Calculated properties

* SrAgF₄ in #140: r²SCAN avg. spin mag. moment per Ag (own + induced) 1 Bohr magnetons
* VMo₃Ga₂C₂ in #156: r²SCAN avg. spin mag. moment per V (own + induced) 0.49 Bohr magnetons
* Mg2Mn3VS8 in C2/m: r²SCAN avg. spin mag. moment per V (own + induced) 2 Bohr magnetons
* Ca₂RhIrO₆ in #12: r²SCAN avg. spin mag. moment per Rh (own + induced) 0.65 Bohr magnetons, avg. spin mag. moment per Ir (own + induced) 1.34 Bohr magnetons